Co4AsSb3 in Pmm2, Sn substitutional on As, 1 out of 4 by DFT-HSE06 → density of states within about 0.4 eV of the Fermi energy 0.484 states/eV per atom
PtNi2Cu5 in Pbam, Co substituting for Ni, 1 in 8 by DFT-PBEsol → density of states within about 0.4 eV of the Fermi energy 0.866 states/eV per atom, spin polarization near the Fermi level -12.70 %, total spin magnetic moment of the cell 1.883 Bohr magnetons, highest spin magnetic moment among all atomic sites 1.573 Bohr magnetons